Calculated properties

## KCoTeO6 (P312)
r2SCAN+U results
ΔH_f: -1.13 eV per atom

## Na2Al2SnO6 (P-31m)
r2SCAN results
ΔH_f: -2.50 eV per atom

## C7H5BrCl2O2 (P-1)
r2SCAN+rVV10 results
ΔH_f: -0.25 eV per atom

## C10H12ClNO3S (P-1)
r2SCAN+rVV10 results
ΔH_f: -0.27 eV per atom

## YScNi2 (P4/mmm)
r2SCAN results
ΔH_f: -0.37 eV per atom

## CsBaSbSe4 (P21/m)
r2SCAN+rVV10 results
ΔH_f: -1.20 eV per atom

## gold(III) fluoride (AuF3) (R-3c)
r2SCAN results
ΔH_f: -1.04 eV per atom
experimental value: AuF3 (P6122): formation enthalpy = -363.6 kJ/mol (single crystal, 298 K)

## C12H16ClN5O2S (P-1)
r2SCAN+rVV10 results
ΔH_f: -0.17 eV per atom

## CuMnFeS4 (P4_122)
r2SCAN results
ΔH_f: -0.61 eV per atom

## CrPd5Te (P4/mmm)
r2SCAN results
ΔH_f: -0.22 eV per atom

## Bi5TiNbWO15 (C2)
r2SCAN results
ΔH_f: -2.05 eV per atom

## Sr2Eu2Bi2O (I4/mmm)
r2SCAN+rVV10 results
ΔH_f: -1.75 eV per atom

## Ti3RuS6 (R-3)
r2SCAN results
ΔH_f: -1.39 eV per atom

## Ta3Fe8In (P3m1)
r2SCAN results
ΔH_f: -0.04 eV per atom

## Yb2W2C3 (C2/m)
r2SCAN results
ΔH_f: -0.27 eV per atom

## Na6CdF12 (R-3)
r2SCAN results
ΔH_f: -2.22 eV per atom

## Mn2Pd3Au3 (Immm)
r2SCAN results
ΔH_f: -0.30 eV per atom

## SrCaNiZn (R3m)
r2SCAN+rVV10 results
ΔH_f: -0.14 eV per atom

## K2GdCl5 (Pnma)
r2SCAN+rVV10 results
ΔH_f: -2.56 eV per atom

## ordered NaCuTe0.5Se0.5 (P-6m2)
r2SCAN results
ΔH_f: -0.64 eV per atom

## MgFePt6 (P4/mmm)
r2SCAN results
ΔH_f: -0.47 eV per atom

## Li4Mn3VS8 (R-3m)
r2SCAN results
ΔH_f: -1.20 eV per atom

## CsYCdBr6 (P312)
r2SCAN+rVV10 results
ΔH_f: -1.75 eV per atom

## PbRh3O6 (Cmmm)
r2SCAN results
ΔH_f: -1.01 eV per atom

## MgZr2Ge2 (P4/mbm)
r2SCAN results
ΔH_f: -0.67 eV per atom

## Pt3Au (R-3m)
r2SCAN results
ΔH_f: 0.03 eV per atom

## Sc2Ni2In (Cmmm)
r2SCAN results
ΔH_f: -0.54 eV per atom

## PaSiO4F (C2/m)
r2SCAN results
ΔH_f: -3.52 eV per atom

## Sc3Cu4Sn2 (P-62m)
r2SCAN results
ΔH_f: -0.39 eV per atom

## CsNa4Cu3F12 (Im-3)
r2SCAN results
ΔH_f: -2.39 eV per atom

## TiMo (Cmmm)
r2SCAN results
ΔH_f: -0.07 eV per atom

## PuPdPH (P-6m2)
r2SCAN results
ΔH_f: -0.91 eV per atom